| compound | system | functional | remark | result |
|---|---|---|---|---|
| lanthanum-doped wurtzite Al₀.₇₅Sc₀.₂₅N (8.33% of cation sites) | zero stress, single Al₃₂Sc₁₂La₄N₄₈ SQS, lowest-energy unconstrained switching path found, 48 f.u. reversed | PBEsol | not checked against measurements | ΔEsw (switching barrier) 56.6 meV per formula unit |
| ZrO₂ (polar orthorhombic Pca2₁) doped with Ba on 3.12% of the cation sublattice and charge-balanced by vacancies on 1.56% of O sites | Zr₃₁BaO₆₃ SQS (one configuration), (111) film strained biaxially by +3%, collective polarization reversal, anions crossing the cation planes, Pbcm-mediated | LDA | not checked against measurements | ΔEsw (switching barrier) 151.6 meV per formula unit; energy of the switched state relative to the initial state, with the dopant sites unchanged 1.9 meV per formula unit; Ps along c (ΔP/2) 71.4 μC/cm² |
| lanthanum-doped wurtzite AlN (25% of cation sites) | zero stress, one Al₃₆La₁₂N₄₈ SQS supercell, coherent switching path through the planar layered-hexagonal structure | r2SCAN | not checked against measurements | ΔEsw (switching barrier) 319.7 meV per formula unit; energy of the switched state relative to the initial state, with the dopant sites unchanged 17.5 meV per formula unit; Ps along c (ΔP/2) 115.2 μC/cm² |
| Hf₀.₅Zr₀.₅O₂ (polar orthorhombic Pca2₁) doped with La on 6.25% of the cation sublattice and charge-balanced by vacancies on 1.56% of O sites | (001) layer under equibiaxial strain of -2%, one Hf₁₅Zr₁₅La₂O₆₃ special quasi-random cell, domain-wall-free switching with interchange of spacer and polar sublayers | r2SCAN+rVV10 | not checked against measurements | ΔEsw (switching barrier) 63.0 meV per formula unit; energy of the switched state relative to the initial state, with the dopant sites unchanged 42.2 meV per formula unit; Ps along c (ΔP/2) 55.1 μC/cm² |
| HfO₂ (polar orthorhombic Pca2₁) doped with Ca on 3.12% of the cation sublattice and charge-balanced by vacancies on 1.56% of O sites | (111) film with εxx = εyy = -3% in the film plane, one Hf₃₁CaO₆₃ SQS supercell, all polar units switched together via the tetragonal phase | HSE06 on r2SCAN+rVV10 geometries | not checked against measurements; the tetragonal structure is no minimum here, so the path may pass by others | ΔEsw (switching barrier) 32.5 meV per formula unit |
| yttrium-doped wurtzite GaN (8.33% of cation sites) | (0001) layer under equibiaxial strain of +1%, one Ga₄₄Y₄N₄₈ special quasi-random cell, domain-wall-free polarity inversion through the h-BN-like layered structure | HSE06 on r2SCAN+rVV10 geometries | not checked against measurements | ΔEsw (switching barrier) 463.0 meV per formula unit |
| scandium-doped wurtzite GaN (16.7% of cation sites) | (0001) layer under equibiaxial strain of 0%, one Ga₄₀Sc₈N₄₈ special quasi-random cell, domain-wall-free polarity inversion through the h-BN-like layered structure | PBEsol | not checked against measurements | ΔEsw (switching barrier) 424.9 meV per formula unit; energy of the switched state relative to the initial state, with the dopant sites unchanged 0.2 meV per formula unit |
| yttrium-doped wurtzite AlN (41.7% of cation sites) | zero stress, one Al₂₈Y₂₀N₄₈ SQS supercell, coherent switching path through the planar layered-hexagonal structure | HSE06 on r2SCAN+rVV10 geometries | not checked against measurements | ΔEsw (switching barrier) 151.0 meV per formula unit |
| cation-codoped polar orthorhombic Hf₀.₅Zr₀.₅O₂ containing In (6.25% of cation sites) and Ta (6.25% of cation sites) | zero stress, single Hf₁₄Zr₁₄In₂Ta₂O₆₄ SQS, lowest-energy unconstrained switching path found, 32 f.u. reversed | PBEsol | not checked against measurements | ΔEsw (switching barrier) 49.6 meV per formula unit |
| ZrO₂, polar orthorhombic phase (Pca21) | (111) orientation, -3% biaxial strain, uniform P reversal, SA pathway (O across the cation planes) via Pbcm | r2SCAN | not checked against measurements | ΔEsw (switching barrier) 113.3 meV per formula unit; Ps along c (ΔP/2) 64.7 μC/cm² |
| wurtzite GaN with B on 16.7% of the cation sites | (0001) film at -3% biaxial strain, one quasi-random Ga40B8N48 cell, lowest unconstrained path found for polarization reversal in 48 formula units | HSE06 on r2SCAN+rVV10 geometries | not checked against measurements | ΔEsw (switching barrier) 107.7 meV per formula unit |
| ZrO₂ (polar orthorhombic Pca2₁) doped with Ca on 3.12% of the cation sublattice and charge-balanced by vacancies on 1.56% of O sites | (111) film, -3% biaxial strain, one Zr₃₁CaO₆₃ SQS, lowest-barrier unconstrained switching path found, 32 f.u. | LDA | not checked against measurements; the path passes a structure below both polar states | ΔEsw (switching barrier) 19.5 meV per formula unit |